First-principles data

Nb on Sn's site next to Zn on Sn's site in rutile SnO2 [P42/mnm] (charge 0, spin 1/2, about Cs symmetry, nucleus: Sn with 6 O at 2.00 to 2.17 Å, 2.17 Å from the atom with the most spin) was studied in r²SCAN on HSE06 geometries (remark: the isotropic part lacks core polarization), where its isotropic ¹¹⁹Sn hyperfine coupling constant A_iso equals 125 MHz and its A_dip(¹¹⁹Sn) (A∥ = A_iso + 2A_dip) equals 6.00 MHz.